CaY2GaO in P4/mmm was studied in HSE06, where its volume equals 20.8 Å³ per atom. orthorhombic ordered Cd0.5Hg0.5S0.5Se0.25Te0.25 in Amm2, No. 38 was studied in r²SCAN, where its volume equals 28.9 Å³ per atom.